Calculated properties

* VFeF6 (No. 148): r2SCAN (remark: without LO-TO splitting) highest zone-center phonon 551 cm⁻¹